RPBE predicts that Ta2Ag (space group P-3m1) has a DOS near E_F (about ±0.2 eV) of 0.732 states/eV per atom and a ⟨v_F⟩ of 4.860 10⁵ m/s.
r2SCAN gives Hg2Ir (space group P4/mmm) a ΔE_f of 0.21 eV per atom.
HSE06@PBE gives vacancy-ordered double perovskite SnCs2Br6 (space group Fm-3m) a theoretical E_gap of 2.46 eV.
PET-OMat-S (machine-learned potential) predicts that AlB2-type ScB2 (space group P6/mmm) (+1.5% shear strain between [11-20] and [1-100]) has an E(ε) − E(0) of 1.635 meV per atom and a shear stress τ of 3.441 GPa.